Computed values

* Al2As2Ga3P3 [Cm], tin substitutional on aluminum (next to 1 As and 3 P), 1 in 6: DFT-LDA (remark: doubtful: it includes the strain energy of another functional's geometry) substitution energy 2.1 eV
* GeCrTe3, Al substituting for Ge in a sheet, 1 in 6: HSE03 net spin moment of the cell 17 μB, largest spin moment on one atom 3.362 μB
* HfMoSi [Pnma]: PET-OMAD-S (machine-learned potential) formation energy -0.7 eV/atom
* SiO2 [P21], (100) surface, 4.3 Å film: r2SCAN+D3(BJ) (remark: doubtful: it includes the strain energy of another functional's geometry) surface energy 0.7 J/m2 [experiment: SiO2 (amorphous): mean surface energy = 0.26 J/m² (296 K, total surface energy (enthalpy), heat of solution)]
* O3SiZn [Cm]: GGA-PBEsol mean distance from Zn to its 4 nearest neighbours 1.979 Å
* Hf2Mo2SeTe7 [Pm]: rev-vdW-DF2 formation energy -0.5 eV/atom
* AuMg3, film with its surfaces parallel to the (0001) planes, about 8 Å thick: r²SCAN density of states within about 0.2 eV of the Fermi level 0.397 states/eV per atom
* ZrSi2 [Cmcm], (001) surface, 9.2 Å film: r²SCAN density of states within about 0.2 eV of the Fermi level 0.366 states/eV per atom
* (0001)-oriented hcp Cu surface, 22.7 Å film: MS2 work function 4.9 eV [experiment: Cu (phase not stated): work function = 4.59 eV (one particular crystal face)]
* tetragonal Al3Zr, zinc substitutional on aluminum (site 2 of 3), 8.33% Zn: r²SCAN lattice constant a 3.999 Å, lattice constant c 17.16 Å, mean distance from the doped site to its 12 nearest neighbours 2.914 Å, change in volume per atom -0.281 %
* rock-salt CsCl [Fm-3m], (110) surface, 9.8 Å film: PBEsol+D3(BJ) calculated smallest direct gap 4.211 eV [experiment: bulk CsCl (CsCl type, Pm-3m): band gap = 8.3 eV (mostly low-temperature values)]
* AsGa8P6Sb [Cm]: AM05 hole mass (harmonic mean over directions) 0.187 m_e